Calculated properties

1. orthorhombic Pb2ZrSnO6 (space group No. 38), under biaxial strain of +1% in the (001) plane: HSE06@PBE computed direct band gap 3.374 eV
2. tetragonal CdBi2 (space group No. 98): PET-MAD-S 1.6 (machine-learned potential) Voigt–Reuss–Hill shear modulus 10.79 GPa, Young's modulus E in the Hill approximation 28.51 GPa, c11 30.57 GPa, c12 23.15 GPa, c13 22.56 GPa, c33 45.91 GPa